| Compound | Symmetry | System | Theory | Result |
|---|---|---|---|---|
| LuOI | No. 166 | - | r²SCAN+rVV10 | Debye average elastic wave velocity (v_m) 1.76 km s⁻¹; highest acoustic velocity v_max over all propagation directions 4.01 km s⁻¹; speed of the slowest acoustic mode in its slowest direction 1.13 km s⁻¹; characteristic acoustic impedance of the polycrystalline material 24.1 MRayl; minimum lattice thermal conductivity at 300 K (Cahill model) 0.44 W/(m K) |
| SrCdS2 | No. 122 | element: Sr | PET-MAD, harmonic (on a structure that the potential relaxed and DFT didn't) | frequency of the softest zone-centre optic mode with a machine-learning interatomic potential (negative when imaginary) 69 cm⁻¹; ω_max(Γ) (MLIP, no LO-TO splitting) 300 cm⁻¹; minimum phonon frequency over cell-doubling q-points with a machine-learned interatomic potential (negative values denote imaginary frequencies) -72 cm⁻¹; frequency of the most unstable phonon mode with a machine-learned interatomic potential (negative, or 0 if all modes are stable) -72 cm⁻¹; MLIP maximum phonon frequency 325 cm⁻¹ |